NiSi2 (Fm-3m), V on Ni's site; PBEsol on r²SCAN geometries; μ(V): 0 Bohr magnetons
HfN (Fm-3m, cubic), vacancy-mediated migration of vanadium, replacing hafnium, with a hafnium-site vacancy as its partner; PBEsol on r²SCAN geometries; magnetic moment of V at the transition state: 0 Bohr magnetons
RuSi (Pm-3m, cubic), vanadium-on-Si substitution; PBEsol on r²SCAN geometries; μ(V): 0.25 Bohr magnetons